Calculated properties

formula  symmetry  system  theory  remark  result
cubic Sr2ZrTaO6  Fm-3m, cubic  -  PBEsol  -  density of states within about 0.2 eV of the Fermi level 0.186 states/eV per atom; shear modulus (Hill average) 82.21 GPa; Young's modulus (Hill average) 214.0 GPa; elastic constant C11 372.4 GPa; elastic constant C12 83.21 GPa; elastic constant C44 55.27 GPa
orthorhombic In3GaTe4  Pmmm, orthorhombic  -2.4% uniaxial deformation along [010], cell otherwise fixed  LDA  -  density of states within about 0.2 eV of the Fermi level 0.433 states/eV per atom
rhombohedral CrP2Se6  R3, rhombohedral  -  TM  -  density of states within about 0.2 eV of the Fermi level 0.490 states/eV per atom; largest spin moment on one atom 2.697 μB
orthorhombic CuZnGa2  Cmcm, orthorhombic  -3% (010) biaxial strain, out-of-plane dimension fixed  PBEsol  -  density of states within about 0.2 eV of the Fermi level 0.254 states/eV per atom; energy relative to the unstrained cell 18.45 meV/atom; mean in-plane stress, positive in tension -6.758 GPa
TiNb2In  P42/mmc  -  LDA  -  density of states within about 0.2 eV of the Fermi level 1.452 states/eV per atom
monoclinic Ir8AgAu  P2/m, monoclinic  -  PBEsol  -  density of states within about 0.2 eV of the Fermi level 0.901 states/eV per atom; shear modulus (Hill average) 144.3 GPa; Young's modulus (Hill average) 375.4 GPa; Poisson's ratio (Hill average) 0.300; longitudinal speed of sound in a polycrystal 4.901 km/s; transverse speed of sound in a polycrystal 2.618 km/s
tetragonal YSc2Pd3  P4/mmm, tetragonal  +1.6% (001) biaxial strain, out-of-plane dimension fixed  TASK  -  density of states within about 0.2 eV of the Fermi level 0.564 states/eV per atom
monoclinic Ag2Sn5  C2/m, monoclinic  using the Ag2In5 cell parameters  HISS+SOC  doubtful  density of states within about 0.2 eV of the Fermi level 0.335 states/eV per atom
CuGe2SSe2  Imm2  -  PBEsol  -  density of states within about 0.2 eV of the Fermi level 0.346 states/eV per atom
tetragonal Hf2CrRh  P4/mmm, tetragonal  -  mTASK  -  density of states within about 0.2 eV of the Fermi level 0.516 states/eV per atom; mean Fermi velocity 3.601 10⁵ m/s; spin polarisation near the Fermi level -40.21 %; largest spin moment on one atom 2.271 μB
cubic CdHfPd2  Fm-3m, cubic  -  SCAN  -  density of states within about 0.2 eV of the Fermi level 0.496 states/eV per atom; mean Fermi velocity 6.392 10⁵ m/s
tetragonal PtNi4  I4/m, tetragonal  +2.4% (001) biaxial strain, out-of-plane dimension fixed  PBEsol  -  density of states within about 0.2 eV of the Fermi level 1.601 states/eV per atom; spin polarisation near the Fermi level -75.11 %; largest spin moment on one atom 0.659 μB; magnetocrystalline anisotropy (positive for an easy axis) -0.307 meV/atom; magnetocrystalline anisotropy per volume (positive for an easy axis) -4.123 MJ/m³; orbital moment of the most magnetic element 0.030 μB
monoclinic La4As2SSe2  C2/m, monoclinic  uniaxial strain ε = +1% along [010]  PBEsol  -  density of states within about 0.2 eV of the Fermi level 0.379 states/eV per atom; energy relative to the unstrained cell 0.544 meV/atom; uniaxial stress, positive in tension 0.672 GPa
orthorhombic Pt5Zn3  Cmmm, orthorhombic  +2% uniaxial deformation along [001], cell otherwise fixed  r2SCAN  -  density of states within about 0.2 eV of the Fermi level 0.503 states/eV per atom; energy relative to the unstrained cell 4.751 meV/atom; uniaxial stress, positive in tension 5.210 GPa
tetragonal TiAg2Al5  I4/mmm, tetragonal  using the TiCo2Al5 cell parameters  WC  -  density of states within about 0.2 eV of the Fermi level 0.381 states/eV per atom
triclinic Cd8GaSi  P1, triclinic  -  AM05  doubtful  density of states within about 0.2 eV of the Fermi level 0.301 states/eV per atom
AgCo4  I4/m  on the lattice of RhCo4  r2SCAN  -  density of states within about 0.2 eV of the Fermi level 0.762 states/eV per atom; spin polarisation near the Fermi level -67.89 %; largest spin moment on one atom 1.851 μB
Ba2Au4CuGe3  P-4m2  -  WC  -  density of states within about 0.2 eV of the Fermi level 0.422 states/eV per atom
trigonal Mo3S4Te2  P-3m1, trigonal  -  LDA  -  density of states within about 0.2 eV of the Fermi level 0.359 states/eV per atom
tetragonal Ti4CoCu3  I4mm, tetragonal  +0.8% isotropic strain within the (001) plane  PBEsol  -  density of states within about 0.2 eV of the Fermi level 0.876 states/eV per atom; energy relative to the unstrained cell 0.891 meV/atom; mean in-plane stress, positive in tension 1.252 GPa
tetragonal VCuAl  P4/nmm, tetragonal  -1% isotropic strain within the (100) plane  PBEsol  -  density of states within about 0.2 eV of the Fermi level 0.548 states/eV per atom; energy relative to the unstrained cell 1.959 meV/atom; mean in-plane stress, positive in tension -2.175 GPa
ZrCu2Sn  P63/mmc  -3.6% biaxial strain in the (0001) plane  r2SCAN  -  density of states within about 0.2 eV of the Fermi level 0.138 states/eV per atom; energy relative to the unstrained cell 40.28 meV/atom; mean in-plane stress, positive in tension -10.86 GPa
orthorhombic Ta3B4  Immm, orthorhombic  -  r2SCAN  -  density of states within about 0.2 eV of the Fermi level 0.250 states/eV per atom
orthorhombic Sr4Sn3Si  Pmm2, orthorhombic  uniaxial strain ε = -1.5% along [001]  TM  -  density of states within about 0.2 eV of the Fermi level 0.434 states/eV per atom